Calculated properties

Crystal  Symmetry  Functional  Result
Rb2KRhCl6  P-3m1  r²SCAN+rVV10  elastic constant (C11) 28.1 GPa; elastic constant (C12) 7.9 GPa; elastic constant (C13) 2.7 GPa; elastic constant (C33) 22.8 GPa; elastic constant (C44) 4.7 GPa; elastic constant (C14) 0.8 GPa
Sr2Ir2GaSn3  Cm  DFT (r2SCAN)  elastic constant (C44) 66.4 GPa; elastic constant (C55) 33.4 GPa; elastic constant (C66) 27.4 GPa; elastic constant (C15) -3.2 GPa; elastic constant (C25) -0.9 GPa; elastic constant (C35) -0.4 GPa
CaCuAg2Al2  Cmmm  DFT (r2SCAN)  elastic constant (C11) 135 GPa; elastic constant (C12) 46.9 GPa; elastic constant (C13) 48.6 GPa; elastic constant (C22) 142 GPa; elastic constant (C23) 58.8 GPa; elastic constant (C33) 171 GPa
Pb2(HF2)(PF6)F2  P-1  r²SCAN+rVV10  elastic constant (C11) 94.9 GPa; elastic constant (C12) 15.6 GPa; elastic constant (C13) 35.2 GPa; elastic constant (C22) 90.4 GPa; elastic constant (C23) 26.2 GPa; elastic constant (C33) 66.3 GPa
NiGa2Se4  P1  DFT (r2SCAN)  elastic constant (C24) -5.3 GPa; elastic constant (C25) 0.7 GPa; elastic constant (C26) 1.7 GPa; elastic constant (C34) 6.6 GPa; elastic constant (C35) -0.3 GPa; elastic constant (C36) -0.7 GPa
Sr3Co2IrO9  C2  r²SCAN+U  elastic constant (C11) 250 GPa; elastic constant (C12) 105 GPa; elastic constant (C13) 87.5 GPa; elastic constant (C22) 257 GPa; elastic constant (C23) 105 GPa; elastic constant (C33) 261 GPa
Ba4RhSbO8  Cmmm  DFT (r2SCAN)  elastic constant (C44) 40.6 GPa; elastic constant (C55) 84.9 GPa; elastic constant (C66) 41.1 GPa
Na3Mn2SbO6  C2/m  r²SCAN+U  elastic constant (C44) 44.0 GPa; elastic constant (C55) 47.7 GPa; elastic constant (C66) 66.1 GPa; elastic constant (C15) 7.9 GPa; elastic constant (C25) -3.7 GPa; elastic constant (C35) 1.3 GPa
MnTaSe4  C2/m  r²SCAN+rVV10  elastic constant (C46) -6.6 GPa
Sc4Mg5  I4/mmm  DFT (r2SCAN)  elastic constant (C11) 107 GPa; elastic constant (C12) -2.3 GPa; elastic constant (C13) 37.0 GPa; elastic constant (C33) 73.4 GPa; elastic constant (C44) 49.5 GPa; elastic constant (C66) 4.9 GPa
C10H14B2Cl4MnN2O4  P-1  r²SCAN+rVV10  elastic constant (C11) 29.3 GPa; elastic constant (C12) 14.6 GPa; elastic constant (C13) 12.8 GPa; elastic constant (C22) 42.9 GPa; elastic constant (C23) 31.5 GPa; elastic constant (C33) 53.7 GPa
MgRhZn  Imma  DFT (r2SCAN)  elastic constant (C44) 75.0 GPa; elastic constant (C55) 66.3 GPa; elastic constant (C66) 43.7 GPa
CaLaV2O6  Pm  r²SCAN+U  elastic constant (C11) 307 GPa; elastic constant (C12) 123 GPa; elastic constant (C13) 141 GPa; elastic constant (C22) 321 GPa; elastic constant (C23) 114 GPa; elastic constant (C33) 292 GPa
BaCuCrS3  P21/m  DFT (r2SCAN)  elastic constant (C44) 39.0 GPa; elastic constant (C55) 32.4 GPa; elastic constant (C66) 50.9 GPa; elastic constant (C15) -14.5 GPa; elastic constant (C25) -3.7 GPa; elastic constant (C35) 9.5 GPa
CsCuSe4  P212121  r²SCAN+rVV10  elastic constant (C11) 76.9 GPa; elastic constant (C12) 7.7 GPa; elastic constant (C13) 8.6 GPa; elastic constant (C22) 29.4 GPa; elastic constant (C23) 9.5 GPa; elastic constant (C33) 27.6 GPa
Sr4LaFe4CrO15  Cm  r²SCAN+U  elastic constant (C44) 85.0 GPa; elastic constant (C55) 91.0 GPa; elastic constant (C66) 95.0 GPa; elastic constant (C15) 21.5 GPa; elastic constant (C25) -6.7 GPa; elastic constant (C35) -0.9 GPa
Ca4AuInN2  Amm2  DFT (r2SCAN)  elastic constant (C11) 120 GPa; elastic constant (C12) 26.3 GPa; elastic constant (C13) 38.4 GPa; elastic constant (C22) 112 GPa; elastic constant (C23) 28.0 GPa; elastic constant (C33) 75.5 GPa
VB2O4  C2/c  r²SCAN+U  elastic constant (C44) 169 GPa; elastic constant (C55) 126 GPa; elastic constant (C66) 136 GPa; elastic constant (C15) -23.1 GPa; elastic constant (C25) 24.4 GPa; elastic constant (C35) -32.9 GPa
Ca4AlP  P2/c  DFT (r2SCAN)  elastic constant (C46) 2.9 GPa
Zr3Te  I-4  DFT (r2SCAN)  elastic constant (C11) 166 GPa; elastic constant (C12) 95.6 GPa; elastic constant (C13) 72.3 GPa; elastic constant (C33) 189 GPa; elastic constant (C44) 36.2 GPa; elastic constant (C66) 51.7 GPa
Hf4NiZn3  P4/mmm  DFT (r2SCAN)  elastic constant (C11) 172 GPa; elastic constant (C12) 106 GPa; elastic constant (C13) 113 GPa; elastic constant (C33) 157 GPa; elastic constant (C44) 70.1 GPa; elastic constant (C66) 71.2 GPa
La2OS2  Pnma  DFT (r2SCAN)  elastic constant (C11) 74.4 GPa; elastic constant (C12) 43.3 GPa; elastic constant (C13) 34.9 GPa; elastic constant (C22) 140 GPa; elastic constant (C23) 49.0 GPa; elastic constant (C33) 136 GPa
Ba2PtZn2  C2/m  DFT (r2SCAN)  elastic constant (C11) 47.1 GPa; elastic constant (C12) 24.1 GPa; elastic constant (C13) 20.4 GPa; elastic constant (C22) 52.2 GPa; elastic constant (C23) 27.6 GPa; elastic constant (C33) 45.4 GPa
Mg5InGa2  Imm2  DFT (r2SCAN)  elastic constant (C11) 77.9 GPa; elastic constant (C12) 49.5 GPa; elastic constant (C13) 22.6 GPa; elastic constant (C22) 48.7 GPa; elastic constant (C23) 47.8 GPa; elastic constant (C33) 67.0 GPa